Calculated properties

r²SCAN+rVV10 predicts that La4PtSeS2 (P2/m) has a La–S nearest-neighbor distance of 2.92 Å, a La–Pt nearest-neighbor distance of 2.93 Å and a La–Se nearest-neighbor distance of 3.02 Å. r2SCAN meta-GGA gives YPd2Zn5 (#71) a Pd–Zn nearest-neighbor distance of 2.50 Å and an Y–Pd nearest-neighbor distance of 3.04 Å. r2SCAN meta-GGA gives ZrNbAs (#62) a Nb–As nearest-neighbor distance of 2.63 Å and a Zr–As nearest-neighbor distance of 2.78 Å. r2SCAN meta-GGA gives Ca3Pt2Ge4 (C2/m) a Pt–Ge nearest-neighbor distance of 2.43 Å and a Ca–Ge nearest-neighbor distance of 3.04 Å.